Computed values

formula & symmetry & theory & rigidity modulus [GPa] & Young modulus [GPa] & Poisson ratio & density [g/cm^3] & bulk modulus B [GPa] & elastic anisotropy (universal index) \\
\hline
LaGaO$_2$S & P4mm, no. 99 & r2SCAN & 49.7 & 128 & 0.29 & 5.37 & 101 & 0.68 \\